Relaxed structures from a DFT study of P on Si's site in HfSiO4 (I41/amd)

They can include metastable forms, forms that only their symmetry keeps from distorting, and reference structures, such as a clean host or a free molecule. Many lattices were held, and may come from another functional. Learned potentials proposed many of the starting structures, and made any amorphous part.

A supercell with the defect (60 Hf, 240 O, 1 P and 59 Si atoms, charge -1), relaxed in r2SCAN:
360
Lattice="-6.5812 -13.1624 5.9708 -9.8718 9.8718 -8.9562 0 -13.1624 -11.9415" pbc="T T T"
O -9.867 -2.859 -19.739
Si -9.871 -1.646 -18.658
O -11.07 -4.928 -18.241
O -8.647 -4.942 -18.239
O -11.064 -8.248 -17.568
Si -9.865 -4.935 -17.162
O -13.161 -10.297 -16.792
O -6.576 -6.15 -16.753
O -9.856 -10.308 -16.079
O -9.869 -6.148 -16.08
O -9.863 -3.719 -16.082
O -9.866 0.43 -16.089
Si -13.161 -11.48 -15.686
Hf -9.89 -8.228 -15.678
Si -6.579 -4.935 -15.674
Hf -9.877 -1.646 -15.671
O -14.378 -14.809 -15.257
O -7.798 -8.226 -15.263
O -5.366 -8.228 -15.259
O -7.796 -1.645 -15.26
O -11.932 -8.219 -15.248
O -14.376 -11.5 -14.601
O -11.947 -11.502 -14.6
O -7.793 -11.519 -14.593
O -11.943 -4.894 -14.559
O -7.792 -4.935 -14.594
Si -13.163 -14.804 -14.178
Hf -9.872 -11.514 -14.18
Si -13.162 -8.213 -14.198
Si -6.584 -8.228 -14.183
Hf -9.873 -4.936 -14.175
Hf -9.874 1.643 -14.183
O -9.872 -13.593 -13.764
O -9.867 -9.444 -13.761
O -3.29 -9.444 -13.767
O -9.866 -7.007 -13.761
O -9.87 -2.86 -13.76
O -9.866 -0.431 -13.766
O -9.872 3.724 -13.774
O -13.161 -16.021 -13.102
O -13.162 -13.587 -13.104
O -6.581 -13.596 -13.103
O -13.161 -9.43 -13.106
O -6.582 -9.443 -13.103
O -13.162 -7.002 -13.101
O -6.582 -7.013 -13.104
O -6.58 -2.86 -13.103
Hf -13.165 -18.097 -12.689
Si -9.867 -14.808 -12.685
Hf -13.163 -11.505 -12.697
Hf -6.579 -11.521 -12.687
Si -9.87 -8.225 -12.689
Si -3.291 -8.228 -12.689
Hf -13.162 -4.914 -12.669
Hf -6.58 -4.937 -12.692
Si -9.874 -1.644 -12.684
Si -9.862 4.938 -12.696
O -11.084 -18.097 -12.277
O -15.236 -11.517 -12.276
O -11.088 -11.518 -12.275
O -8.657 -11.518 -12.274
O -4.505 -11.516 -12.277
O -2.078 -11.518 -12.276
O -11.083 -4.937 -12.262
O -8.652 -4.935 -12.271
O -4.506 -4.936 -12.275
O -11.068 1.631 -12.299
O -8.647 1.653 -12.271
O -15.234 -14.809 -11.611
O -11.085 -14.808 -11.61
O -8.651 -14.81 -11.609
O -4.516 -14.817 -11.622
O -11.084 -8.225 -11.608
O -8.656 -8.226 -11.608
O -4.508 -8.224 -11.613
O -11.085 -1.634 -11.601
O -8.655 -1.65 -11.61
Si -9.87 -18.1 -11.196
Hf -13.163 -14.804 -11.195
Hf -6.563 -14.812 -11.187
Si -9.873 -11.518 -11.197
Si -3.292 -11.528 -11.189
Hf -13.16 -8.217 -11.21
Hf -6.581 -8.228 -11.198
Si -9.867 -4.935 -11.192
Hf -6.583 -1.645 -11.196
Si -9.872 1.637 -11.201
O -13.16 -16.882 -10.782
O -6.58 -16.894 -10.796
O -13.161 -12.73 -10.783
O -6.586 -12.729 -10.784
O -13.163 -10.297 -10.785
O -6.582 -10.301 -10.782
O -6.585 -6.152 -10.785
O -13.163 -6.141 -10.777
O -13.162 -3.695 -10.772
O -6.583 -3.72 -10.784
O -6.578 0.43 -10.782
O -9.872 -19.314 -10.119
O -9.873 -16.882 -10.121
O -9.873 -12.732 -10.117
O -3.291 -12.725 -10.109
O -9.872 -10.302 -10.118
O -3.292 -10.292 -10.129
O -9.867 -6.151 -10.113
O -3.29 -6.15 -10.123
O -9.868 -3.72 -10.113
O -9.846 0.421 -10.125
O -9.899 2.853 -10.122
O -9.879 6.999 -10.123
O -3.289 -16.833 -9.968
Hf -9.872 -21.389 -9.704
Si -6.575 -18.104 -9.709
Hf -3.291 -14.92 -9.68
Hf -9.869 -14.809 -9.704
Si -13.163 -11.513 -9.707
Si -6.583 -11.517 -9.703
Hf -9.872 -8.227 -9.705
Hf -3.29 -8.233 -9.704
Si -13.163 -4.918 -9.705
Si -6.584 -4.936 -9.708
Hf -9.872 -1.644 -9.701
Si -6.58 1.645 -9.703
Hf -9.872 4.928 -9.699
O -7.801 -21.391 -9.285
O -11.946 -14.807 -9.288
O -7.806 -14.809 -9.283
O -5.383 -14.795 -9.286
O -14.376 -8.225 -9.292
O -11.945 -8.226 -9.29
O -7.799 -8.226 -9.289
O -5.368 -8.225 -9.292
O -1.214 -8.226 -9.289
O -11.945 -1.637 -9.276
O -7.795 -1.648 -9.29
O -5.366 -1.645 -9.289
O -7.8 4.926 -9.29
O -11.944 -18.098 -8.626
O -7.804 -18.095 -8.641
O -5.387 -18.12 -8.612
O -14.376 -11.515 -8.625
O -11.947 -11.516 -8.627
O -7.801 -11.516 -8.627
O -5.373 -11.511 -8.621
O -1.209 -11.512 -8.619
O -14.378 -4.935 -8.624
O -11.947 -4.936 -8.624
O -7.798 -4.935 -8.626
O -5.369 -4.937 -8.635
O -11.914 1.496 -8.598
O -7.794 1.648 -8.626
Hf -3.29 -17.989 -8.319
Si -6.589 -21.391 -8.203
Hf -9.865 -18.099 -8.211
Si -13.162 -14.807 -8.211
Si -6.588 -14.803 -8.206
Hf -9.871 -11.518 -8.211
Hf -3.29 -11.534 -8.226
Si -13.161 -8.226 -8.215
Si -6.582 -8.227 -8.212
Hf -9.876 -4.937 -8.211
Hf -3.29 -4.934 -8.232
Si -13.164 -1.652 -8.204
Si -6.581 -1.645 -8.211
Hf -9.881 1.624 -8.206
Hf -9.89 8.221 -8.202
O -9.873 -20.175 -7.797
O -9.874 -16.022 -7.796
O -9.875 -13.591 -7.795
O -3.289 -13.563 -7.763
O -9.873 -9.441 -7.797
O -3.29 -9.442 -7.807
O -9.872 -7.011 -7.795
O -3.292 -7.007 -7.8
O -9.873 -2.868 -7.791
O -3.291 -2.855 -7.802
O -9.85 -0.444 -7.792
O -9.882 3.71 -7.802
O -9.873 6.138 -7.811
O -3.296 -15.998 -7.687
O -6.587 -22.609 -7.127
O -6.597 -20.178 -7.125
O -6.582 -16.016 -7.125
O -13.163 -13.592 -7.132
O -6.591 -13.588 -7.126
O -13.161 -9.44 -7.134
O -6.587 -9.441 -7.133
O -13.163 -7.014 -7.133
O -6.584 -7.009 -7.136
O -13.164 -2.877 -7.135
O -6.583 -2.86 -7.133
O -13.163 -0.473 -7.086
O -6.582 -0.43 -7.132
O -6.578 3.72 -7.134
Hf -6.586 -24.684 -6.712
Hf -6.562 -18.098 -6.723
Si -9.873 -14.807 -6.718
Si -3.291 -14.756 -6.674
Hf -13.162 -11.516 -6.72
Hf -6.576 -11.517 -6.715
Si -9.871 -8.227 -6.718
Si -3.29 -8.229 -6.727
Hf -13.165 -4.94 -6.72
Hf -6.587 -4.936 -6.727
Si -9.869 -1.654 -6.712
Si -3.291 -1.642 -6.72
Hf -13.162 1.569 -6.679
Hf -6.582 1.646 -6.72
Si -9.876 4.93 -6.724
O -8.654 -18.096 -6.309
O -4.522 -18.089 -6.291
O -11.088 -11.515 -6.303
O -8.658 -11.516 -6.304
O -4.509 -11.508 -6.294
O -2.073 -11.508 -6.293
O -15.238 -4.941 -6.301
O -11.09 -4.937 -6.302
O -8.659 -4.937 -6.304
O -4.512 -4.91 -6.337
O -2.069 -4.912 -6.336
O -11.081 1.63 -6.287
O -8.651 1.641 -6.299
O -4.507 1.645 -6.302
O -4.511 -8.23 -5.656
O -2.07 -8.231 -5.655
O -8.647 4.936 -5.655
O -8.658 -21.389 -5.639
O -11.089 -14.807 -5.64
O -8.66 -14.805 -5.637
O -4.511 -14.76 -5.602
O -15.236 -8.235 -5.638
O -11.087 -8.226 -5.64
O -8.658 -8.226 -5.639
O -8.654 -1.651 -5.633
O -11.085 -1.65 -5.634
O -4.507 -1.639 -5.643
Si -3.291 -4.915 -5.276
Hf -6.581 -21.386 -5.226
Si -9.868 -18.098 -5.232
Hf -6.579 -14.805 -5.219
Si -9.872 -11.516 -5.226
Si -3.291 -11.518 -5.218
Hf -13.16 -8.229 -5.227
Hf -6.578 -8.229 -5.226
Si -9.874 -4.936 -5.225
Hf -13.164 -1.659 -5.213
Hf -6.581 -1.644 -5.225
Si -9.863 1.642 -5.217
Hf -6.587 4.936 -5.224
O -6.581 -23.464 -4.809
O -6.584 -19.315 -4.81
O -6.585 -16.876 -4.807
O -6.584 -12.73 -4.804
O -13.157 -10.301 -4.811
O -6.588 -10.302 -4.811
O -13.164 -6.155 -4.81
O -6.581 -6.148 -4.816
O -13.164 -3.727 -4.81
O -6.59 -3.719 -4.816
O -13.161 0.426 -4.79
O -6.58 0.428 -4.809
O -6.581 2.859 -4.811
O -9.872 -16.882 -4.152
O -3.293 -6.13 -4.22
O -3.291 -3.702 -4.188
O -9.873 -12.731 -4.147
O -3.29 -12.719 -4.13
O -9.873 -10.301 -4.147
O -3.292 -10.302 -4.133
O -9.874 -6.151 -4.147
O -9.871 -3.722 -4.145
O -9.864 0.425 -4.14
O -3.291 0.434 -4.144
Si -6.579 -18.096 -3.739
Hf -9.872 -14.805 -3.734
Si -6.579 -11.515 -3.728
Hf -9.871 -8.227 -3.732
Hf -3.291 -8.235 -3.741
Si -13.168 -4.94 -3.73
Si -6.591 -4.933 -3.738
Hf -9.87 -1.646 -3.727
Hf -3.29 -1.627 -3.73
Si -6.58 1.645 -3.732
O -7.802 -14.803 -3.314
O -5.371 -14.808 -3.306
O -11.95 -8.224 -3.32
O -7.806 -8.22 -3.316
O -5.385 -8.243 -3.342
O -11.946 -1.651 -3.314
O -7.794 -1.65 -3.314
O -5.366 -1.649 -3.321
O -1.215 -1.647 -3.32
O -7.794 -18.097 -2.663
O -5.366 -18.097 -2.655
O -11.945 -11.518 -2.655
O -7.799 -11.521 -2.654
O -14.383 -4.938 -2.653
O -11.949 -4.935 -2.656
O -7.798 -4.943 -2.651
O -5.371 -4.916 -2.666
O -1.211 -4.915 -2.668
O -5.364 1.643 -2.655
O -5.367 -11.506 -2.646
Hf -3.291 -4.908 -2.356
Si -6.579 -21.39 -2.241
Si -6.587 -14.805 -2.236
Hf -9.871 -11.516 -2.239
Hf -3.291 -11.434 -2.214
Si -13.164 -8.227 -2.24
Si -6.582 -8.236 -2.245
Hf -9.875 -4.937 -2.24
Si -6.577 -1.651 -2.237
Hf -3.292 1.638 -2.228
O -3.291 -7.013 -2.028
O -9.873 -13.589 -1.827
O -9.874 -9.441 -1.826
O -3.29 -9.354 -1.792
O -9.874 -7.011 -1.827
O -9.868 -2.862 -1.823
O -3.29 -2.874 -1.842
O -3.292 -0.447 -1.821
O -6.58 -20.172 -1.165
O -6.584 -16.021 -1.16
O -6.585 -13.591 -1.158
O -6.609 -9.452 -1.169
O -13.162 -7.01 -1.166
O -6.555 -7.019 -1.167
O -6.572 -2.872 -1.165
Hf -6.575 -18.098 -0.758
Hf -6.581 -11.516 -0.744
Si -9.873 -8.226 -0.746
Si -3.29 -8.031 -0.693
Hf -6.58 -4.944 -0.742
Si -3.29 -1.674 -0.738
O -8.659 -11.521 -0.333
O -4.509 -11.507 -0.321
O -4.47 -5.047 -0.338
O -2.109 -5.048 -0.338
O -8.653 -4.945 -0.334
O -8.657 -14.801 0.329
O -11.09 -8.225 0.33
O -8.659 -8.225 0.329
P -3.29 -5.924 0.276
O -2.064 -1.655 0.319
O -4.539 -8.376 0.357
Hf -6.58 -14.808 0.744
Si -9.873 -11.513 0.747
Hf -6.573 -8.248 0.751
O -6.572 -16.881 1.154
O -6.579 -12.74 1.164
O -6.603 -10.316 1.164
O -6.568 -6.161 1.154
O -9.872 -10.301 1.825
O -3.29 -6.155 1.826
Si -6.586 -11.526 2.244
O -5.371 -8.24 2.669
O -7.8 -11.526 3.321
O -5.369 -11.522 3.321
Si -6.583 -14.813 3.734
O -6.579 -13.597 4.81

A supercell with the defect (60 Hf, 240 O, 1 P and 59 Si atoms, charge +1), relaxed in r2SCAN:
360
Lattice="-6.5812 -13.1624 5.9708 -9.8718 9.8718 -8.9562 0 -13.1624 -11.9415" pbc="T T T"
O -9.874 -2.86 -19.736
Si -9.873 -1.643 -18.658
O -11.093 -4.943 -18.248
O -8.661 -4.937 -18.246
O -11.109 -8.226 -17.596
Si -9.876 -4.938 -17.166
O -13.162 -10.303 -16.787
O -6.582 -6.152 -16.752
O -9.876 -10.298 -16.092
O -9.877 -6.156 -16.092
O -9.877 -3.722 -16.089
O -9.872 0.431 -16.087
Si -13.162 -11.512 -15.685
Hf -9.863 -8.226 -15.667
Si -6.583 -4.936 -15.673
Hf -9.87 -1.645 -15.673
O -14.378 -14.807 -15.259
O -11.954 -8.227 -15.262
O -7.795 -8.227 -15.258
O -5.366 -8.227 -15.26
O -7.796 -1.646 -15.259
O -14.376 -11.508 -14.607
O -11.947 -11.508 -14.607
O -7.797 -11.517 -14.595
O -11.949 -4.945 -14.607
O -7.799 -4.937 -14.596
Si -13.163 -14.807 -14.179
Hf -9.871 -11.517 -14.181
Si -13.162 -8.227 -14.169
Si -6.58 -8.226 -14.179
Hf -9.872 -4.935 -14.181
Hf -9.87 1.645 -14.18
O -9.872 -13.593 -13.768
O -9.873 -9.44 -13.769
O -3.29 -9.442 -13.767
O -9.874 -7.013 -13.769
O -9.873 -2.86 -13.768
O -9.873 -0.429 -13.766
O -9.881 3.722 -13.755
O -13.163 -16.023 -13.103
O -13.163 -13.591 -13.104
O -6.58 -13.596 -13.1
O -13.162 -9.444 -13.1
O -6.581 -9.443 -13.102
O -13.163 -7.01 -13.101
O -6.582 -7.011 -13.102
O -6.581 -2.861 -13.102
Hf -13.165 -18.097 -12.685
Si -9.873 -14.808 -12.689
Hf -13.162 -11.518 -12.689
Hf -6.583 -11.515 -12.689
Si -9.872 -8.226 -12.686
Si -3.29 -8.226 -12.688
Hf -13.163 -4.936 -12.69
Hf -6.583 -4.935 -12.686
Si -9.871 -1.645 -12.688
Si -9.876 4.937 -12.676
O -11.09 -18.098 -12.276
O -15.237 -11.516 -12.277
O -11.087 -11.517 -12.277
O -8.657 -11.518 -12.275
O -4.505 -11.517 -12.275
O -2.075 -11.517 -12.274
O -11.089 -4.936 -12.277
O -8.658 -4.937 -12.276
O -4.505 -4.936 -12.275
O -8.658 1.649 -12.272
O -11.091 1.651 -12.269
O -15.238 -14.808 -11.61
O -11.087 -14.808 -11.609
O -8.656 -14.81 -11.612
O -4.502 -14.807 -11.608
O -11.088 -8.226 -11.61
O -8.656 -8.227 -11.61
O -4.505 -8.227 -11.609
O -11.087 -1.644 -11.61
O -8.657 -1.646 -11.609
Si -9.883 -18.097 -11.191
Hf -13.162 -14.807 -11.194
Hf -6.588 -14.801 -11.196
Si -9.873 -11.517 -11.196
Si -3.29 -11.507 -11.199
Hf -13.162 -8.227 -11.191
Hf -6.581 -8.226 -11.195
Si -9.873 -4.936 -11.197
Hf -6.581 -1.646 -11.195
Si -9.873 1.648 -11.194
O -13.163 -16.884 -10.782
O -6.582 -16.887 -10.784
O -13.162 -12.732 -10.782
O -6.578 -12.733 -10.78
O -13.163 -10.302 -10.782
O -6.58 -10.302 -10.783
O -13.163 -6.15 -10.782
O -6.581 -6.151 -10.781
O -13.163 -3.72 -10.781
O -6.581 -3.721 -10.781
O -6.581 0.43 -10.782
O -3.29 -16.921 -10.198
O -9.871 -19.313 -10.116
O -9.872 -16.882 -10.116
O -9.871 -12.733 -10.118
O -3.29 -12.726 -10.119
O -9.872 -10.302 -10.118
O -3.291 -10.3 -10.114
O -9.873 -6.151 -10.117
O -3.29 -6.151 -10.117
O -9.873 -3.721 -10.117
O -9.873 0.434 -10.114
O -9.879 2.866 -10.113
O -9.879 7.006 -10.112
Hf -9.873 -21.389 -9.701
Si -6.578 -18.099 -9.698
Hf -9.874 -14.805 -9.701
Hf -3.291 -14.761 -9.717
Si -13.163 -11.517 -9.703
Si -6.581 -11.515 -9.702
Hf -9.871 -8.227 -9.702
Hf -3.291 -8.223 -9.703
Si -13.163 -4.936 -9.702
Si -6.581 -4.936 -9.702
Hf -9.87 -1.648 -9.704
Si -6.58 1.645 -9.704
Hf -9.824 4.936 -9.688
O -7.793 -21.387 -9.291
O -11.947 -14.808 -9.289
O -7.792 -14.809 -9.292
O -5.36 -14.816 -9.293
O -14.38 -8.225 -9.286
O -11.949 -8.227 -9.289
O -7.796 -8.226 -9.288
O -5.365 -8.227 -9.288
O -1.215 -8.226 -9.288
O -11.947 -1.646 -9.29
O -7.797 -1.645 -9.287
O -5.366 -1.646 -9.288
O -7.789 4.936 -9.286
O -11.947 -18.098 -8.625
O -7.788 -18.099 -8.618
O -5.343 -18.099 -8.639
O -14.378 -11.516 -8.624
O -11.947 -11.517 -8.624
O -7.796 -11.517 -8.624
O -5.364 -11.518 -8.625
O -1.218 -11.517 -8.625
O -14.378 -4.936 -8.622
O -11.948 -4.936 -8.623
O -7.796 -4.935 -8.623
O -5.366 -4.937 -8.623
O -11.95 1.645 -8.622
O -7.797 1.648 -8.626
Si -6.578 -21.387 -8.211
Hf -9.875 -18.097 -8.208
Hf -3.29 -18.098 -8.162
Si -13.162 -14.808 -8.209
Si -6.578 -14.811 -8.212
Hf -9.872 -11.516 -8.21
Hf -3.291 -11.506 -8.203
Si -13.163 -8.227 -8.21
Si -6.581 -8.226 -8.209
Hf -9.871 -4.936 -8.212
Hf -3.291 -4.935 -8.215
Si -13.163 -1.657 -8.214
Si -6.581 -1.647 -8.209
Hf -9.865 1.639 -8.211
Hf -9.867 8.233 -8.209
O -9.871 -20.174 -7.797
O -9.869 -16.023 -7.796
O -3.291 -16.022 -7.83
O -9.871 -13.592 -7.797
O -3.292 -13.594 -7.806
O -9.871 -9.441 -7.796
O -3.29 -9.44 -7.794
O -9.871 -7.01 -7.795
O -3.29 -7.01 -7.795
O -9.873 -2.861 -7.796
O -3.29 -2.862 -7.795
O -9.875 -0.43 -7.795
O -9.871 3.724 -7.798
O -9.871 6.148 -7.797
O -6.577 -22.602 -7.134
O -6.576 -20.169 -7.135
O -6.576 -16.028 -7.136
O -13.163 -13.592 -7.131
O -6.578 -13.595 -7.135
O -13.163 -9.441 -7.13
O -6.58 -9.442 -7.131
O -13.163 -7.012 -7.131
O -6.581 -7.011 -7.128
O -13.163 -2.863 -7.129
O -6.581 -2.861 -7.127
O -13.162 -0.437 -7.134
O -6.582 -0.431 -7.13
O -6.581 3.72 -7.13
Hf -6.58 -24.678 -6.718
Hf -6.59 -18.098 -6.711
Si -9.872 -14.807 -6.718
Si -3.292 -14.812 -6.729
Hf -13.161 -11.519 -6.718
Hf -6.584 -11.517 -6.718
Si -9.869 -8.226 -6.718
Si -3.289 -8.224 -6.717
Hf -13.162 -4.939 -6.718
Hf -6.583 -4.937 -6.716
Si -9.872 -1.646 -6.717
Si -3.291 -1.645 -6.718
Hf -13.162 1.598 -6.733
Hf -6.579 1.643 -6.717
Si -9.874 4.936 -6.713
O -8.657 -18.098 -6.302
O -4.499 -18.099 -6.305
O -11.088 -11.516 -6.303
O -8.657 -11.518 -6.303
O -4.506 -11.517 -6.304
O -2.076 -11.517 -6.304
O -15.239 -4.939 -6.3
O -11.088 -4.936 -6.303
O -8.655 -4.936 -6.301
O -4.508 -4.937 -6.304
O -2.073 -4.936 -6.304
O -8.66 1.646 -6.306
O -4.506 1.645 -6.303
O -11.093 1.653 -6.307
O -4.506 -14.816 -5.65
O -8.655 -21.388 -5.64
O -11.087 -14.807 -5.639
O -8.655 -14.808 -5.64
O -15.239 -8.225 -5.628
O -11.084 -8.226 -5.639
O -8.655 -8.226 -5.637
O -4.503 -8.225 -5.636
O -2.076 -8.226 -5.635
O -11.089 -1.644 -5.639
O -8.657 -1.646 -5.638
O -4.505 -1.647 -5.636
O -8.664 4.935 -5.633
Hf -6.581 -21.389 -5.225
Si -9.873 -18.097 -5.224
Hf -6.582 -14.806 -5.225
Si -9.872 -11.517 -5.225
Si -3.291 -11.519 -5.225
Hf -13.15 -8.228 -5.232
Hf -6.581 -8.227 -5.224
Si -9.872 -4.936 -5.226
Si -3.291 -4.936 -5.235
Hf -13.162 -1.656 -5.218
Hf -6.582 -1.647 -5.224
Si -9.874 1.647 -5.226
Hf -6.579 4.935 -5.223
O -6.581 -23.464 -4.812
O -6.579 -19.312 -4.813
O -6.58 -16.884 -4.813
O -6.58 -12.732 -4.812
O -13.163 -10.3 -4.809
O -6.58 -10.3 -4.809
O -13.163 -6.154 -4.81
O -6.572 -6.151 -4.798
O -13.163 -3.723 -4.809
O -6.573 -3.723 -4.799
O -13.162 0.431 -4.821
O -6.581 0.428 -4.81
O -6.583 2.86 -4.81
O -9.872 -16.883 -4.146
O -9.871 -12.732 -4.146
O -3.291 -12.734 -4.147
O -9.872 -10.301 -4.146
O -3.29 -10.303 -4.146
O -9.872 -6.15 -4.145
O -3.29 -6.145 -4.143
O -9.872 -3.721 -4.146
O -3.292 -3.727 -4.143
O -9.874 0.432 -4.149
O -3.29 0.431 -4.146
Si -6.581 -18.098 -3.731
Hf -9.872 -14.807 -3.732
Si -6.581 -11.517 -3.732
Hf -9.867 -8.228 -3.731
Hf -3.29 -8.236 -3.737
Si -13.164 -4.939 -3.733
Si -6.577 -4.937 -3.72
Hf -9.871 -1.644 -3.732
Hf -3.291 -1.636 -3.738
Si -6.581 1.644 -3.732
O -7.797 -14.808 -3.318
O -5.366 -14.809 -3.32
O -11.944 -8.226 -3.319
O -7.794 -8.224 -3.314
O -5.361 -8.223 -3.313
O -5.362 -1.651 -3.314
O -11.948 -1.646 -3.318
O -7.795 -1.649 -3.315
O -1.22 -1.65 -3.313
O -7.796 -18.098 -2.653
O -5.365 -18.098 -2.654
O -11.948 -11.517 -2.652
O -7.796 -11.516 -2.652
O -5.365 -11.516 -2.653
O -14.379 -4.939 -2.654
O -11.95 -4.937 -2.654
O -5.365 1.643 -2.654
O -7.796 -4.936 -2.643
O -5.367 -4.937 -2.619
O -1.215 -4.934 -2.619
Hf -3.291 -4.936 -2.287
Si -6.58 -21.388 -2.239
Si -6.581 -14.808 -2.24
Hf -9.872 -11.517 -2.24
Hf -3.29 -11.52 -2.24
Si -13.151 -8.227 -2.235
Si -6.578 -8.224 -2.237
Hf -9.883 -4.936 -2.246
Si -6.58 -1.649 -2.238
Hf -3.291 1.647 -2.24
O -9.872 -13.592 -1.825
O -9.871 -9.441 -1.825
O -3.29 -9.433 -1.83
O -9.871 -7.009 -1.824
O -3.29 -6.989 -1.81
O -9.871 -2.862 -1.825
O -3.291 -2.882 -1.81
O -3.291 -0.438 -1.83
O -6.581 -20.173 -1.158
O -6.581 -16.023 -1.158
O -6.581 -13.593 -1.16
O -6.58 -9.438 -1.157
O -13.163 -7.011 -1.16
O -6.574 -7.006 -1.157
O -6.575 -2.867 -1.157
Si -3.29 -8.222 -0.75
Si -3.29 -1.649 -0.751
Hf -6.58 -18.098 -0.745
Hf -6.583 -11.519 -0.749
Si -9.873 -8.225 -0.747
Hf -6.628 -4.936 -0.732
O -8.656 -11.516 -0.332
O -4.507 -11.517 -0.333
O -8.664 -4.936 -0.33
O -4.467 -4.935 -0.251
O -2.114 -4.936 -0.251
O -8.658 -14.809 0.335
O -11.087 -8.225 0.333
O -8.656 -8.224 0.331
O -4.502 -8.226 0.334
O -2.078 -1.645 0.334
Hf -6.581 -14.808 0.747
Si -9.871 -11.515 0.745
Hf -6.587 -8.233 0.746
P -3.29 -4.936 0.746
O -6.59 -16.883 1.172
O -6.581 -12.734 1.161
O -6.579 -10.302 1.162
O -6.582 -6.148 1.158
O -3.29 -6.113 1.743
O -9.871 -10.301 1.825
Si -6.581 -11.519 2.239
O -5.361 -8.22 2.649
O -7.796 -11.518 3.318
O -5.364 -11.517 3.317
Si -6.583 -14.811 3.733
O -6.582 -13.596 4.813
